Calculations on TlUTeO$_{6}$ [Imma] with r²SCAN yield a Tl 6s electron count per atom (filled states) of 1.9, a Tl 6s-band center vs. VBM (occupied states) of -4.81 eV, a Tl 6p electron count per atom (filled states) of 0.4, a Tl 6p-band center vs. VBM (occupied states) of -4.20 eV, a U 6d electron count per atom (filled states) of 1.6 and a U 6d-band center vs. VBM (occupied states) of -4.81 eV. With r²SCAN, we obtain for Ca5Ge3O11 [P-1] a Ge 4s electron count per atom (filled states) of 0.5, a Ge 4s-band center vs. VBM (occupied states) of -6.39 eV, a Ge 4p electron count per atom (filled states) of 1.0, a Ge 4p-band center vs. VBM (occupied states) of -3.48 eV, an O 2p electron count per atom (filled states) of 5.2 and an O 2p-band center vs. VBM (occupied states) of -1.85 eV. Calculations on RaThN$_{2}$ [P6$_{3}$/mmc] with r²SCAN yield a Th 6d electron count per atom (filled states) of 1.8, a Th 6d-band center vs. VBM (occupied states) of -1.98 eV, a Th 5f electron count per atom (filled states) of 0.6, a Th 5f-band center vs. VBM (occupied states) of -1.17 eV, a N 2p electron count per atom (filled states) of 4.2 and a N 2p-band center vs. VBM (occupied states) of -1.42 eV. Calculations on SrLuCuSe$_{3}$ [Cmcm] with r²SCAN yield a Lu 5d electron count per atom (filled states) of 2.0, a Lu 4f electron count per atom (filled states) of 14, a Lu 4f-band center vs. VBM (occupied states) of -4.99 eV, a Cu 3d electron count per atom (filled states) of 9.8, a Cu 3d-band center vs. VBM (occupied states) of -1.97 eV and a Se 4p electron count per atom (filled states) of 5.0. With r²SCAN, we obtain for iron disilicide (FeSi$_{2}$) [P4/mmm] a Fe 3d electron count per atom (filled states) of 7.2, an iron 3d band centre (filled states only, Fermi level at zero) of -2.69 eV, a Si 3p electron count per atom (filled states) of 2.8 and a silicon 3p band centre (filled states only, Fermi level at zero) of -5.39 eV. Calculations on YbRu [Pm-3m] with r²SCAN yield an Yb 5d electron count per atom (filled states) of 2.0, an ytterbium 5d band centre (filled states only, Fermi level at zero) of -2.05 eV, an Yb 4f electron count per atom (filled states) of 13.3, an ytterbium 4f band centre (filled states only, Fermi level at zero) of -1.44 eV, a Ru 4d electron count per atom (filled states) of 7.5 and a ruthenium 4d band centre (filled states only, Fermi level at zero) of -1.58 eV. With r²SCAN+rVV10, we obtain for RbNa$_{2}$Ge$_{2}$Br$_{7}$ [Imm2] a Rb 4p electron count per atom (filled states) of 6.0, a Rb 4p-band center vs. VBM (occupied states) of -10.87 eV, a Ge 4s electron count per atom (filled states) of 1.9, a Ge 4s-band center vs. VBM (occupied states) of -6.82 eV, a Ge 4p electron count per atom (filled states) of 1.7 and a Br 4p electron count per atom (filled states) of 5.5. Calculations on Ag$_{6}$OF$_{4}$ [Cc] with r²SCAN yield an Ag 4d electron count per atom (filled states) of 9.8, an Ag 4d-band center vs. VBM (occupied states) of -2.60 eV, an O 2p electron count per atom (filled states) of 5.0, an O 2p-band center vs. VBM (occupied states) of -3.14 eV, a F 2p electron count per atom (filled states) of 5.7 and a F 2p-band center vs. VBM (occupied states) of -4.21 eV. With r²SCAN+rVV10, we obtain for Rb$_{2}$CePmSe$_{4}$ [P2/m] a Se 4p electron count per atom (filled states) of 4.9 and a Se 4p-band center vs. VBM (occupied states) of -2.66 eV. Calculations on BaPd$_{2}$Ga [P6$_{3}$/mmc] with r²SCAN yield a Ba 5p electron count per atom (filled states) of 6.0, a barium 5p band centre (filled states only, Fermi level at zero) of -13.88 eV, a Pd 4d electron count per atom (filled states) of 9.4, a palladium 4d band centre (filled states only, Fermi level at zero) of -3.06 eV, a Ga 4s electron count per atom (filled states) of 1.4 and a gallium 4s band centre (filled states only, Fermi level at zero) of -6.60 eV. Calculations on LaNiAgSi$_{2}$ [P4/nmm] with r²SCAN yield an Ag 4d electron count per atom (filled states) of 9.7, a silver 4d band centre (filled states only, Fermi level at zero) of -5.24 eV, a Si 3p electron count per atom (filled states) of 3.0 and a silicon 3p band centre (filled states only, Fermi level at zero) of -3.01 eV. With r²SCAN, we obtain for samarium nitride (SmN) [Fm$\bar{3}$m] a Sm 5d electron count per atom (filled states) of 1.5, a Sm 5d-band center vs. VBM (occupied states) of -1.83 eV, a N 2p electron count per atom (filled states) of 4.1 and a N 2p-band center vs. VBM (occupied states) of -1.63 eV. Calculations on Rb$_{2}$ZnSnSe$_{4}$ [I$\bar{4}$2m] with r²SCAN+rVV10 yield a Sn 5p electron count per atom (filled states) of 2.1, a Se 4p electron count per atom (filled states) of 4.9 and a Se 4p-band center vs. VBM (occupied states) of -1.57 eV. With r²SCAN, we obtain for Li$_{2}$NiSi$_{3}$ [P6$_{3}$/mmc] a Ni 3d electron count per atom (filled states) of 8.9, a nickel 3d band centre (filled states only, Fermi level at zero) of -2.92 eV, a Si 3p electron count per atom (filled states) of 3.2 and a silicon 3p band centre (filled states only, Fermi level at zero) of -4.36 eV. Calculations on Ca6IrTe2 [P-62m] with r²SCAN+rVV10 yield an Ir 5d electron count per atom (filled states) of 8.7, an iridium 5d band centre (filled states only, Fermi level at zero) of -1.93 eV, a Te 5s electron count per atom (filled states) of 1.9, a tellurium 5s band centre (filled states only, Fermi level at zero) of -12.51 eV, a Te 5p electron count per atom (filled states) of 5.3 and a tellurium 5p band centre (filled states only, Fermi level at zero) of -4.20 eV. With r²SCAN, we obtain for Ca$_{6}$ZrS$_{8}$ [Fm$\bar{3}$m] a Zr 4d electron count per atom (filled states) of 2.5, a S 3p electron count per atom (filled states) of 5.3 and a S 3p-band center vs. VBM (occupied states) of -1.54 eV. Calculations on Er$_{3}$Ru$_{4}$Si$_{12}$ [Cmce] with r²SCAN yield an Er 5d electron count per atom (filled states) of 2.2, an erbium 5d band centre (filled states only, Fermi level at zero) of -3.81 eV, a Ru 4d electron count per atom (filled states) of 7.6, a ruthenium 4d band centre (filled states only, Fermi level at zero) of -3.36 eV, a Si 3p electron count per atom (filled states) of 2.7 and a silicon 3p band centre (filled states only, Fermi level at zero) of -4.67 eV. Calculations on LaRu$_{2}$ [P6$_{3}$/mmc] with r²SCAN yield a La 5d electron count per atom (filled states) of 2.3, a lanthanum 5d band centre (filled states only, Fermi level at zero) of -2.41 eV, a La 4f electron count per atom (filled states) of 0.2, a lanthanum 4f band centre (filled states only, Fermi level at zero) of -1.54 eV, a Ru 4d electron count per atom (filled states) of 7.2 and a ruthenium 4d band centre (filled states only, Fermi level at zero) of -2.22 eV. Calculations on ZrCo$_{2}$B$_{2}$ [P2$_{1}$/m] with r²SCAN yield a Zr 4d electron count per atom (filled states) of 3.0, a zirconium 4d band centre (filled states only, Fermi level at zero) of -3.11 eV, a Co 3d electron count per atom (filled states) of 7.8, a cobalt 3d band centre (filled states only, Fermi level at zero) of -2.16 eV, a B 2p electron count per atom (filled states) of 2.6 and a boron 2p band centre (filled states only, Fermi level at zero) of -3.94 eV. Calculations on NaTi$_{2}$I$_{6}$ [C2] with r²SCAN+U+rVV10 yield a Ti 3d electron count per atom (filled states) of 2.6, a Ti 3d-band center vs. VBM (occupied states) of -1.84 eV, an I 5p electron count per atom (filled states) of 5.4 and an I 5p-band center vs. VBM (occupied states) of -2.82 eV. With r²SCAN, we obtain for SrLuIO$_{6}$ [P$\bar{3}$1c] an O 2p electron count per atom (filled states) of 5.0 and an O 2p-band center vs. VBM (occupied states) of -2.09 eV. Calculations on LaCo2Ge2 [I4/mmm] with r²SCAN yield a La 5d electron count per atom (filled states) of 2.2, a lanthanum 5d band centre (filled states only, Fermi level at zero) of -2.74 eV, a La 4f electron count per atom (filled states) of 0.2, a lanthanum 4f band centre (filled states only, Fermi level at zero) of -1.84 eV, a Co 3d electron count per atom (filled states) of 7.9 and a cobalt 3d band centre (filled states only, Fermi level at zero) of -1.95 eV. Calculations on YScP$_{2}$ [P4/mmm] with r²SCAN yield an Y 4d electron count per atom (filled states) of 2.1, a Sc 3d electron count per atom (filled states) of 1.7, a P 3p electron count per atom (filled states) of 4.0 and a phosphorus 3p band centre (filled states only, Fermi level at zero) of -2.35 eV. With r²SCAN, we obtain for La$_{2}$AgSn [P4/mmm] a Sn 5s electron count per atom (filled states) of 1.4, a tin 5s band centre (filled states only, Fermi level at zero) of -7.09 eV, a Sn 5p electron count per atom (filled states) of 2.9 and a tin 5p band centre (filled states only, Fermi level at zero) of -1.66 eV. Calculations on CsTl$_{2}$YI$_{6}$ [R3] with r²SCAN+rVV10 yield a Cs 5p electron count per atom (filled states) of 6.0, a Cs 5p-band center vs. VBM (occupied states) of -7.77 eV, a Tl 6s electron count per atom (filled states) of 2.0, a Tl 6s-band center vs. VBM (occupied states) of -3.96 eV, a Tl 6p electron count per atom (filled states) of 1.0 and an Y 4d electron count per atom (filled states) of 1.7. With r²SCAN+U, we obtain for Fe$_{2}$PaF$_{11}$ [Ibam] a F 2p electron count per atom (filled states) of 5.5 and a F 2p-band center vs. VBM (occupied states) of -2.07 eV. With r²SCAN, we obtain for Tb$_{4}$Ni$_{13}$C$_{4}$ [Cmmm] a Tb 5d electron count per atom (filled states) of 2.3, a terbium 5d band centre (filled states only, Fermi level at zero) of -2.92 eV, a Ni 3d electron count per atom (filled states) of 8.8, a nickel 3d band centre (filled states only, Fermi level at zero) of -2.16 eV, a C 2p electron count per atom (filled states) of 3.5 and a carbon 2p band centre (filled states only, Fermi level at zero) of -5.58 eV. With r²SCAN, we obtain for Sr$_{2}$Cu$_{3}$ZnGa$_{4}$ [P$\bar{4}$m2] a Cu 3d electron count per atom (filled states) of 9.7, a copper 3d band centre (filled states only, Fermi level at zero) of -3.17 eV, a Zn 3d electron count per atom (filled states) of 9.9, a zinc 3d band centre (filled states only, Fermi level at zero) of -7.46 eV, a Ga 4s electron count per atom (filled states) of 1.5 and a gallium 4s band centre (filled states only, Fermi level at zero) of -6.16 eV. With r²SCAN, we obtain for Y$_{2}$ZrN$_{3}$ [I4/mmm] an Y 4d electron count per atom (filled states) of 1.5, an yttrium 4d band centre (filled states only, Fermi level at zero) of -3.82 eV, a Zr 4d electron count per atom (filled states) of 2.3, a zirconium 4d band centre (filled states only, Fermi level at zero) of -3.96 eV, a N 2p electron count per atom (filled states) of 4.2 and a nitrogen 2p band centre (filled states only, Fermi level at zero) of -3.98 eV. Calculations on SrHf$_{4}$(PO$_{4}$)$_{6}$ [R$\bar{3}$] with r²SCAN yield a Hf 5d electron count per atom (filled states) of 1.7, a Hf 5d-band center vs. VBM (occupied states) of -3.81 eV, a P 3p electron count per atom (filled states) of 1.0, a P 3p-band center vs. VBM (occupied states) of -4.95 eV, an O 2p electron count per atom (filled states) of 5.0 and an O 2p-band center vs. VBM (occupied states) of -2.60 eV. Calculations on NiPt8Ga2 [C2/m] with r²SCAN yield a Ni 3d electron count per atom (filled states) of 8.7, a nickel 3d band centre (filled states only, Fermi level at zero) of -1.82 eV, a Pt 5d electron count per atom (filled states) of 9.0, a platinum 5d band centre (filled states only, Fermi level at zero) of -3.44 eV, a Ga 4s electron count per atom (filled states) of 1.1 and a gallium 4s band centre (filled states only, Fermi level at zero) of -7.90 eV. With r²SCAN, we obtain for ZrRh$_{6}$Ga$_{5}$ [Cmmm] a Zr 4d electron count per atom (filled states) of 2.9, a zirconium 4d band centre (filled states only, Fermi level at zero) of -3.69 eV, a Rh 4d electron count per atom (filled states) of 8.4, a rhodium 4d band centre (filled states only, Fermi level at zero) of -3.12 eV, a Ga 4s electron count per atom (filled states) of 1.0 and a gallium 4s band centre (filled states only, Fermi level at zero) of -8.00 eV.